First-principles data

r2SCAN+rVV10 predicts that the reaction Sn-O + H2 → Sn-H + H-O of one molecule with one Sn-O bond in amorphous phase of ZnSnO3 (at one 2.09 Å bond picked as typical, with the attacked Sn bonded to 6 O, and the leaving O to 2 Sn and 1 Zn at angles of 98° and 108° to the bond, at the transition state) (remark: a learned potential made the glass; other bonds change too; reducing the cations instead may be far more favourable) has a Bader charge of the attacked Sn of 2.48 e, a Bader charge of the leaving O of -1.27 e, a Bader charge of the molecule's attacking H of -0.27 e and a Bader charge of the transferred H of 0.30 e.